Computed values

Formula, Symmetry, System, Theory, Remark, Result
Mg4HgSeTe4, "I-4, #82", -, GLLB-SC, -, mean electron effective mass 0.24 m_e
LiMgN, F-43m, "(110) surface, 7.0 Å film", MACE-MPA-0 (machine-learned potential), -, surface energy 1.22 J/m2
MnFe2Ge, -, "(110)-oriented slab, approximately 8 Å thick", PBEsol+DMFT, -, calculated band gap 0.00 eV
WCr3, Fm-3m, "neutral W-on-Cr antisite (next to 8 Cr), 32-atom cell, W-rich", PBEsol, doubtful, formation energy 0.17 eV
Sr3Al2Ge4, "C2/m, #12", "zinc at the aluminum position, 1 of 6 replaced", r2SCAN, -, lattice constant a 12.61 Å; lattice constant b 4.190 Å; lattice constant c 8.885 Å; mean distance from the doped site to its 4 nearest neighbours 2.617 Å; change in volume per atom -0.403 %
La2Co3CuAs4, "P-4m2, #115", "aluminum at the arsenic position (site 2 of 3), 5% Al doping", PBEsol, -, density of states within about 0.4 eV of the Fermi level 0.643 states/eV per atom; spin polarisation near the Fermi level -16.70 %; net spin moment of the cell 3.005 μB; largest spin moment on one atom 0.642 μB
Sr2Te5Se, "Cmm2, #35", -, HSE06, -, calculated band gap 1.16 eV
CoIrPt2Si2, "P-4m2, #115", -, r2SCAN, -, density of states within about 0.4 eV of the Fermi level 0.690 states/eV per atom; energy of mixing from CoPtSi and IrPtSi in the P4/nmm structure -3.716 meV/atom